Calculated properties

VAl5 (P6322), (11-20) surface
functional: r²SCAN
vacuum work function: 4.2 eV

MnCoAl2 (P4/mmm)
functional: r²SCAN
γ (most stable face and termination): 1.78 J m-2

Ga2Y4N (I4/mmm)
functional: PBEsol
bulk modulus: 78 GPa

Cu4HfTe4 (I-42m)
functional: r²SCAN
magnetic moment: 0.0 Bohr magnetons per atom